DFT results

CdCl2, nanosheet | HSE06@PBE | ionisation energy 8.95 eV
Sb2Te3, nanosheet | DFT (PBE) | ionisation energy 4.68 eV
SnSSe, nanosheet | revPBE | ionisation energy 6.18 eV
Mo2Te3S, nanosheet, biaxial in-plane strain ε = +1.2% | HSE06@PBE (remark: doubtful) | ionisation energy 4.91 eV
MoSTe, nanosheet, -2% uniaxial strain along the shortest lattice vector | HSE06@PBE (remark: doubtful) | ionisation energy 6.08 eV
Sn2GeSe6, nanosheet | hybrid DFT (HSE06) | ionisation energy 6.43 eV
In2PBr, nanosheet | PBE+D3(BJ) (remark: doubtful: the k-points may have missed a band edge, or a crossing of bands) | ionisation energy 5.56 eV
H2MnO2, sheet, +1% biaxial strain in its plane | hybrid DFT (HSE06) | ionisation energy 3.30 eV